Simulation summary

| Formula | Symmetry | Case | Functional | Remark | Result |
|---|---|---|---|---|---|
| gas-phase protolysis Cu(hfac)(vtms) + HCl → Cu(vtms)Cl + Hhfac | - | Hhfac: hexafluoroacetylacetone (enol), hfac: hexafluoroacetylacetonate, vtms: vinyltrimethylsilane, SiC5H12 | PBE0-D3(BJ)//ωB97X-D3(BJ) | the same calculation in ωB97M-V missed its lab check on transition metals' reaction enthalpies | reaction enthalpy at 298 K 13.9 kJ/mol |
| CoSi₂(111)/Pca2_1-HfO₂(111)/CoSi₂(111) junction in short circuit with Si termination of both electrodes | - | 6 cation planes thick, fluorite-type CoSi2 strained to fit the film, abrupt single-domain model, polarization counted from cubic fluorite, at the interface that the polarization points toward | r2SCAN+rVV10 | not checked against measurements; the electrode is strained by up to 5.3% | distance from the film's outermost cations to the electrode's first plane 2.62 Å; buckling of the electrode's first plane 0.27 Å; Bader charge of the nearer half of the electrode -0.18 e/nm²; mean Bader charge of the film's outermost O -1.36 e; greatest height of the film's O beyond its outermost cations 0.84 Å |
| step SiF* + H* → HF* + Si* on the (110) facet of Mo | - | - | optB88-vdW//rev-vdW-DF2 | not checked against measurements | reaction energy (each species adsorbed separately) 1.91 eV |
| vapor-phase SiF₂ insertion into a bond of ZnCl₂ producing Zn(SiClF₂)Cl | - | - | ωB97X-D3(BJ) | - | reaction entropy at 298 K and 1 bar -144.9 J/(mol K); zero-point contribution to the reaction enthalpy 7.5 kJ/mol |
| tetragonal (P42/nmc) ZrO2 with Al on 6.25% of the cation sites, Gd on 6.25% of the cation sites and compensating vacancies on 3.12% of the O sites | - | stress-free, one quasi-random Zr28Al2Gd2O62 cell | HSE06 | not checked against measurements | mean optical permittivity 4.58 |
| β-Si3N4(0001) with 6.0 NH2 and 6.0 NH per nm² | - | O atom (in a molecule with no bond to the surface; bonded to C; accepting an H bond from N) of intact adsorbed HCOOH, coverage 0.67 per nm² | r2SCAN ΔSCF on r2SCAN+rVV10 geometries | not checked against measurements | core-level O 1s binding-energy shift (relative to O bonded to C in gaseous HCOOH) -2.59 eV; initial-state part of the O 1s shift (relative to O bonded to C in gaseous HCOOH) -1.20 eV; final-state (screening) part of the O 1s shift (relative to O bonded to C in gaseous HCOOH) -1.39 eV |
| the second transition state in the aqueous cleavage of the Si-O bond of Si(OSiH3)F2-OSiH3 (a cluster model of SiO2) by H2F3⁻ | - | 3 further explicit waters, etchant at 1 mol/L, associative path; at this point: Si-F forms and 2 H transfers | ωB97M-V/SMD//B3LYP-D4 | - | Si-O Wiberg bond order (bond to the leaving group) 0.57; intrinsic atomic orbital charge on the central Si 1.96 e; intrinsic atomic orbital charge on the leaving O -1.00 e; Si-F Wiberg bond order (forming bond) 0.18 |
| reaction Al(CH3CH(CH2)CH3)3(g) + Ir(acac)(CO)2(g) → IrAl(s) + CH3C(O)CHCCH2(g) + 2 CH3C(CH2)CH3(g) + CH3CCH(g) + 3 CO(g) + 4 H2(g) | - | acac: acetylacetonate | ωB97M-V with measured sublimation enthalpies and rev-vdW-DF2's formation energy of the solid | this method missed its lab check | reaction enthalpy at 298 K 6.05 eV |
| TiHBr₃* -> TiBr₃* + H* on γ-TiAl(110) with Al termination | - | - | rev-vdW-DF2 | this method puts whole depositions too far uphill | reaction energy (each species adsorbed separately) -0.05 eV |
| amorphous mixed oxide of indium, gallium and zinc in the atomic proportions 4:1:1 | - | Zn atom (bonded to 4 O; 2.85 Å from the defect) at an O vacancy (charge +2; the missing O was bonded to 2 In and 2 Zn; nearest metals In at 2.0 Å, Zn at 2.4 Å, In at 2.7 Å, Zn at 2.8 Å and In at 3.4 Å) | HSE06 on r2SCAN geometries | such values missed their lab check; a learned potential made the glass; includes a lasting rearrangement of the glass | quadrupole coupling C_Q of ⁶⁷Zn -31.4 MHz |
| amorphous SiO2 with one OH group to six Si (modelled as Si36O75H6) | - | reaction Si-OH + H2O → Si-OH + H2O of one molecule with one Si-OH bond, at one 1.62 Å bond picked for a low transition state, with the attacked Si bonded to 4 O, and the leaving O to 1 H and 1 Si at an angle of 114° to the bond | r2SCAN+rVV10 | not checked against measurements; the glass is a bond-switching model | energy of the molecule beside the bond before it reacts (relative to the free gas and the empty glass) -0.85 eV |
| gaseous Hf(NH2)2⁺ | - | doublet, cation of: diamidohafnium | ωB97X-D3(BJ) | - | Hirshfeld charge on the Hf atom 1.04 e; Hirshfeld charge on each amido ligand -0.02 e; Hirshfeld spin population on the Hf atom 0.97; Hirshfeld spin population on each amido ligand 0.02 |
| single Mn atom on freestanding pristine monolayer 1T-ZrS₂ | - | at the saddle point for penetration through the sheet | r2SCAN+rVV10 | - | deformation energy of the sheet 3.16 eV |
| missing O atom near the interface of amorphous HfO₂ with amorphous InGaZn₄O₇ | - | 6.7 Å into the amorphous InGaZn4O7 from interface 1, total charge +1, reaction: H in the O vacancy → the vacancy + H on a nearby anion | HISS + transition-state theory with a kT/h prefactor | one path at one site in one model; the products have a lower arrangement; not checked against measurements | log10 of the zero-point-corrected reverse rate per second (at 125 °C) 7.2; log10 of the zero-point-corrected reverse rate per second (at 400 °C) 9.8 |
| BiPd2O4 | P-1 | r2SCAN structure, axes a < b < c | LAK + Boltzmann transport with a constant mean free path | the same calculation in r2SCAN missed its lab check; it has a gap, or nearly one, in some functional, so may be no metal; a component's sign depends on the scattering that is assumed; so anisotropic that a polycrystal's value can lie far from the mean | ordinary weak-field Hall coefficient at 295 K (negative if electron-like) (averaged over directions) -35.1 ×10⁻¹⁰ m³/C |
| SiCl₃F on Si-terminated CoSi₂(111) | - | - | rev-vdW-DF2 | this method missed its lab check on binding energies | harmonic free energy of adsorption at 10 Pa (200 °C) 0.82 eV; harmonic free energy of adsorption at 10 Pa (300 °C) 1.06 eV; harmonic free energy of adsorption at 10 Pa (400 °C) 1.29 eV |